{"formula": "Li₃VO₄", "sg": "P2/c, monoclinic", "case": "-2% uniaxial strain along [010]", "xc": "r2SCAN meta-GGA", "hole effective mass (harmonic mean over directions) [m_e]": 1.466, "elastic strain energy [meV per atom]": 2.178, "uniaxial normal stress (compression negative) [GPa]": -3.794}
{"formula": "ordered Bi₂S₀.₅Se₁.₅Te", "sg": "R3m, rhombohedral", "xc": "vdW-DF-cx", "hole effective mass (harmonic mean over directions) [m_e]": 0.485}
{"formula": "Rb2GeClBr5", "sg": "I4mm", "case": "+1.6% biaxial strain in the (001) plane", "xc": "r2SCAN meta-GGA", "remark": "doubtful", "hole effective mass (harmonic mean over directions) [m_e]": 1.217}
{"formula": "Ba2SrCaTe4", "sg": "P2/m", "xc": "DFT (PBEsol)", "hole effective mass (harmonic mean over directions) [m_e]": 0.343, "Hill-averaged shear modulus GH [GPa]": 19.85, "VRH Young's modulus [GPa]": 50.02, "Poisson's ratio (Voigt–Reuss–Hill average)": 0.260, "longitudinal sound velocity vl (polycrystalline) [km s⁻¹]": 3.488}
{"formula": "LiIn₅S₄Se₄", "sg": "P4̄2m, tetragonal", "xc": "r2SCAN meta-GGA", "remark": "doubtful", "hole effective mass (harmonic mean over directions) [m_e]": 0.540}
{"formula": "NaAgMnH₆", "sg": "F4̄3m, cubic", "xc": "WC", "remark": "doubtful", "hole effective mass (harmonic mean over directions) [m_e]": 0.569}
{"formula": "CrSiO₃", "sg": "Pmma, orthorhombic", "case": "on the lattice of ZnSiO3", "xc": "SOGGA", "hole effective mass (harmonic mean over directions) [m_e]": 2.045, "maximum local spin moment [μB]": 3.576}
{"formula": "BaMg₂P₂O₈", "sg": "P3̄, trigonal", "case": "-3% biaxial strain in the (0001) plane", "xc": "r2SCAN meta-GGA", "remark": "doubtful", "hole effective mass (harmonic mean over directions) [m_e]": 8.075}
{"formula": "BaAl₂HfO₆", "sg": "R32, rhombohedral", "xc": "WC", "hole effective mass (harmonic mean over directions) [m_e]": 1.044}
{"formula": "C4H4GaI3N2", "sg": "P-1", "xc": "HSE06+D3(BJ)", "remark": "doubtful", "hole effective mass (harmonic mean over directions) [m_e]": 1.981}
{"formula": "Sr₃Bi₂O₈", "sg": "R3̄m, rhombohedral", "xc": "mTASK", "hole effective mass (harmonic mean over directions) [m_e]": 1.290}
{"formula": "CaZnO₂", "sg": "Pmmn, orthorhombic", "case": "-2.4% biaxial strain in the (001) plane", "xc": "DFT (PBEsol)", "remark": "doubtful", "hole effective mass (harmonic mean over directions) [m_e]": 0.863}
{"formula": "Y₄SiO₈", "sg": "C2/m, monoclinic", "xc": "DFT (PBEsol)", "remark": "doubtful", "hole effective mass (harmonic mean over directions) [m_e]": 4.056}
{"formula": "B1 SrO", "case": "+2% biaxial strain in the (110) plane", "xc": "r2SCAN meta-GGA", "hole effective mass (harmonic mean over directions) [m_e]": 0.961, "elastic strain energy [meV per atom]": 7.634, "direction-averaged in-plane stress σip (positive for tension) [GPa]": 3.625}
{"formula": "HgGa₄As₄S", "sg": "R3m, rhombohedral", "case": "-1.2% biaxial strain in the (10-10) plane", "xc": "DFT (PBEsol)", "remark": "doubtful: the gap is so narrow that the bands may be inverted", "hole effective mass (harmonic mean over directions) [m_e]": 0.068}
{"formula": "LiCuPb₂Cl₆", "sg": "R3, rhombohedral", "xc": "MS1", "remark": "doubtful", "hole effective mass (harmonic mean over directions) [m_e]": 4.848}
{"formula": "YHCl₂", "sg": "P6₃/mmc, hexagonal", "xc": "rVV10", "hole effective mass (harmonic mean over directions) [m_e]": 1.522}
{"formula": "NaS", "sg": "Cmce, orthorhombic", "xc": "DFT (PBEsol)", "remark": "doubtful: it relaxed to a cell whose proportions differ from the given one's by over 8%", "hole effective mass (harmonic mean over directions) [m_e]": 1.399}
{"formula": "K2NiF4-type Sr₂SnO₄", "sg": "I4/mmm, tetragonal", "xc": "MVS", "hole effective mass (harmonic mean over directions) [m_e]": 1.407}
{"formula": "ZnO", "sg": "P3m1, trigonal", "case": "+1.2% biaxial strain in the (0001) plane", "observed": "unstrained ZnO (wurtzite, P63mc): hole mass 0.59 m_e (single value)", "xc": "r2SCAN meta-GGA", "hole effective mass (harmonic mean over directions) [m_e]": 0.577, "median energy of optical transitions [eV]": 7.850, "elastic strain energy [meV per atom]": 2.496, "direction-averaged in-plane stress σip (positive for tension) [GPa]": 2.943}
{"formula": "Cd4ZnS5", "sg": "R3m", "case": "+2.4% biaxial strain in the (0001) plane, other dimensions held", "xc": "DFT (PBEsol)", "hole effective mass (harmonic mean over directions) [m_e]": 0.290, "elastic strain energy [meV per atom]": 10.35, "direction-averaged in-plane stress σip (positive for tension) [GPa]": 3.083}
{"formula": "C₂ClNO", "sg": "P1̄, triclinic", "xc": "GLLB-SC", "remark": "doubtful", "hole effective mass (harmonic mean over directions) [m_e]": 5.816}
{"formula": "GdCuO₂", "sg": "R3̄m, rhombohedral", "xc": "PBEsol+U+SOC", "remark": "doubtful", "hole effective mass (harmonic mean over directions) [m_e]": 1.108}
{"formula": "NaSrHgBi", "sg": "F4̄3m, cubic", "case": "-1.5% biaxial strain in the (001) plane", "xc": "GLLB-SC", "remark": "doubtful", "hole effective mass (harmonic mean over directions) [m_e]": 0.267}